amorphous indium gallium zinc oxide with an atomic ratio of In:Ga:Zn = 3:1:2, O atom (bonded to 2 In and 1 Zn; 2.81 Å from the defect) at interstitial H (charge +1; as a hydroxyl; nearest metals In at 2.4 Å, In at 2.6 Å, In at 2.8 Å, In at 2.9 Å and In at 3.4 Å) by r²SCAN (remark: not checked against measurements; a learned potential made the glass; without the cell's charged background, about 0.2 eV higher per unit of positive charge; with the core hole its sign may differ) -> O 1s BE shift (initial state only) vs. mean O BE of the defect-free film -0.31 eV, initial-state O 1s core-level binding energy shift relative to the same atom in the defect-free structure -0.04 eV
α-quartz silicon(IV) oxide (P3221, no. 154), As-for-Si substitution paired with interstitial H, charge -1, spin 1/2, about C1 symmetry, nucleus: As with 3 O at 1.87 to 1.98 Å, part of the defect and with the most spin by HSE06 (remark: this charge is never the stable one; the isotropic part lacks core polarization; in a test radical the isotropic part was over 25% off the all-electron value) -> principal HFCC A(⁷⁵As), smallest in magnitude -154 MHz, ⁷⁵As hyperfine principal component A_2 (ordered by magnitude) -166 MHz, principal HFCC A(⁷⁵As), greatest in magnitude 706 MHz
gaseous InBr2, name: indium dibromide by ωB97M-V//ωB97X-D3(BJ) (remark: not checked against measurements) -> IP_vert 8.73 eV, ionization energy (adiabatic) 7.80 eV, vertical electron affinity (VEA) 2.70 eV, electron affinity (adiabatic) 3.30 eV, VDE (anion) 3.68 eV
the reaction CH3CCHC* → CH2CCHC* + H* on Co(0001) by rev-vdW-DF2 (remark: this method missed its lab check) -> E_a from the adsorbed reactant 0.43 eV
Ge(100)-(2×1) passivated with one Cl per dimer atom (two per dimer), etch step (*Ge)GeCl3 → *GeCl + GeCl2(g) (GeCl2 leaving; once the site has reacted with 2 HCl), 1.28 nm² cell by transition-state theory on HSE06-D3(BJ)//r2SCAN+rVV10 with a ωB97M-V cluster correction (remark: r2SCAN+rVV10 missed its lab check on barriers; includes the strain of a crowded layer) -> log10 of the barrier-crossing rate constant in s⁻¹ at 25 °C -4.4, log10 of the barrier-crossing rate constant in s⁻¹ at 250 °C 3.2, log10 of the barrier-crossing rate constant in s⁻¹ at 600 °C 7.3
low-density amorphous InGaZnO4 (5.24 g/cm³), O atom (neighbours Ga at 1.86 Å (which has 3 O), In at 2.12 Å (5 O), In at 2.19 Å (5 O); 3.13 Å from the defect) at an O vacancy (charge 0; the missing O was bonded to 1 In, 1 Ga and 2 Zn; nearest metals Ga at 1.5 Å, In at 1.9 Å, Zn at 2.4 Å, Zn at 2.5 Å and Zn at 3.6 Å) by HSE06 on r2SCAN geometries (remark: such values missed their lab check; a learned potential made the glass) -> ¹⁷O C_Q 5.79 MHz, EFG asymmetry parameter η 0.38
Al_4 on clean GaAs(110), unreacted with the surface by HSE06+D3(BJ)//r2SCAN+rVV10 (remark: the same calculation in r2SCAN+rVV10 missed its lab check; may include a change of the surface itself; the program warned about an electronic state; the flat form isn't level) -> energy of the heaped or upright form less the flat-lying form 0.01 eV
clean W(110) surface, C atom (in C6H13S; bonded to 2 H and 2 C; C-C 1.52 Å; one of 3 alike) of reacted HexSH (split into C6H13S (on W) and H (on W)), coverage 0.88 per nm² by PBEsol ΔSCF on r2SCAN+rVV10 geometries (remark: its lab check passed, but had no case like this; other products may be lower) -> C 1s binding energy (referenced to the Fermi level, calibrated to one measured line) 284.50 eV
gas-phase ion-pair formation e⁻ + ZrMeF2 → ZrMeF⁺ + F⁻ + e⁻ by B2GP-PLYP-D3(BJ)//ωB97X-D3(BJ) (remark: not checked against measurements) -> thermodynamic energy threshold E_thr at 0 K 10.24 eV
clean m-ZrO2(-111), surface O atom (bonded to 2 Zr, and to Si of the adsorbate; 0.2 Å above the adsorbate-free surface's top heavy atom) beside the adsorbed product of the step SiMe3(NMe2) → SiMe3* + NMe2*, coverage 0.75 per nm² by PBEsol ΔSCF on r2SCAN+rVV10 geometries (remark: its lab check passed, but had no case like this; the product may have lower forms) -> BE(O 1s) relative to E_vac of the surface prior to adsorption (single-line experimental calibration) 535.96 eV, O 1s core-level shift with respect to the substrate line 0.62 eV
phosphosilicate glass with one P to eight Si (modelled as Si32P4O74), reaction P-O + H2O → P-OH + H-O of one molecule with one P-O bond, at one 1.59 Å bond picked as typical, with the attacked P bonded to 4 O, and the leaving O to 2 P at an angle of 133° to the bond by r2SCAN+rVV10 (remark: this method missed its lab check on reaction energies; the glass is a bond-switching model) -> energy of reaction from the separated gas molecule and glass, negative when energetically favored -0.21 eV
amorphous ternary oxide containing gallium and zinc in a mole ratio of 2 to 1, O atom (bonded to 2 Ga and 1 Zn at 1.83 to 1.93 Å), defect-free, quenched sample 1 by HSE06 on r2SCAN geometries (remark: such values missed their lab check; a learned potential made the glass) -> ¹⁷O C_Q 4.95 MHz
reaction COH* → OH* + C* on Al-terminated θ-CuAl2(001) by rev-vdW-DF2 -> d_TS(C-O), breaking bond 1.88 Å, magnitude of the imaginary vibrational wavenumber at the saddle point, slab kept rigid 259 cm^-1, net Bader charge of the adsorbate at the transition state -2.39 e, ZPE(TS) − ZPE(reactant state) -0.04 eV
the gas-phase dissociative ionization e⁻ + IrClBr2 → IrBr2⁺ + Cl + 2 e⁻ by ωB97M-V//ωB97X-D3(BJ) (remark: not checked against measurements; a ground state's spin is unsure) -> thermodynamic energy threshold E_thr at 0 K 12.17 eV
gas-phase ion-pair formation e⁻ + 4-NCC6H4NH2 → C7H5N2⁺ (SMILES N#Cc1ccc([NH])cc1) + H⁻ + e⁻, parent molecule: 4-aminobenzonitrile by PBE0-D3(BJ)//ωB97X-D3(BJ) (remark: not checked against measurements) -> thermodynamic energy threshold E_thr at 0 K 11.93 eV
beta-trisilicon tetranitride (P63/m, no. 176), B-for-Si substitution paired with a C-for-N substitution, charge 0, on the N site with 3 Si at 1.73 Å by r²SCAN (remark: such values missed their lab check; the frozen core may make Si's shifts 10 to 20% too large) -> initial-state E_B(defective) − E_B(pristine) for Si 2p, averaged over 2 atoms 2.4 Å from the defect center -0.19 eV, initial-state Si 2p core-level binding energy shift relative to the pristine crystal for an atom 2.6 Å from the defect center 0.16 eV, Si 2p binding energy shift from the defect-free crystal in the initial-state approximation, for one atom 3.2 Å from the defect centre (lower value of 2 site types at this distance) -0.26 eV, initial-state Si 2p core-level shift (CLS, binding-energy scale) from pristine bulk for one atom in the shell 3.2 Å from the defect center, higher in value of the shell's 2 site classes -0.16 eV, initial-state Si 2p core-level binding energy shift relative to the pristine crystal for an atom 3.4 Å from the defect center -0.33 eV, initial-state E_B(defective) − E_B(pristine) for Si 2p, averaged over 2 atoms 3.5 Å from the defect center 0.48 eV